r2SCAN+rVV10 run on monolayer AlInSSe2 in the α-In2Se3 structure (bottom to top: Se-Al-S-In-Se), uniform polarization switching at frozen lattice from the bottom-fourfold, top-sixfold state, s is the path length over every atom, polar form with fourfold metal below (remark: not checked against measurements) finished: height of the middle anion above the metals' mean at s = 2.34 Å = -0.11 Å, height of the middle anion above the metals' mean at s = 2.63 Å = -0.20 Å, height of the middle anion above the metals' mean at s = 3.03 Å = -0.31 Å, height of the middle anion above the metals' mean at s = 3.44 Å = -0.39 Å, height of the middle anion above the metals' mean at s = 3.82 Å = -0.44 Å, height of the middle anion above the metals' mean at s = 4.16 Å = -0.47 Å